Calculated properties

r2SCAN+rVV10 run on TcMo3W5Sb (Cmcm) finished: cell volume per atom = 17 Å^3/atom
r²SCAN run on MgTiRuPt (F-43m) finished: enthalpy of formation = -0.8 eV atom⁻¹
r2SCAN+rVV10 run on BeCd2Te3 (Cmc21) finished: enthalpy of formation = -0.5 eV atom⁻¹
r2SCAN+U run on VGaO3 (0001) surface (P63/mmc) finished: adsorption energy E_ads of NH3 on a surface metal or metalloid cation = -1.68 eV